First-principles data

SrPd2Sb2 (P4/nmm, No. 129) | r2SCAN+rVV10 | bulk modulus: 88 GPa
RaZnTe2 (I-4m2, No. 119) | r2SCAN | magnetic moment: 0.00 μB per atom
LiNiF3 (Pnma, No. 62) | r2SCAN | energy above competing phases: 26 meV/atom
SrZrO3 (R-3c, No. 167) | r2SCAN | magnetic moment: 0.00 μB per atom
LuTa3B6 (Amm2, No. 38) | PBE | volume: 10.5 Å³ per atom
Hf4Rh3B3 (Pm-3m, No. 221) | r2SCAN | density: 11.84 g/cm³ | energy above competing phases: 295 meV/atom | cohesive energy: 6.74 eV/atom | states at Fermi level: 0.56 per eV per atom
MnCoAs (Pnma) | PBE | magnetic moment: 1.03 μB per atom
KNi5SiAs2 (P4/mmm, No. 123) | r2SCAN | volume: 15.3 Å³ per atom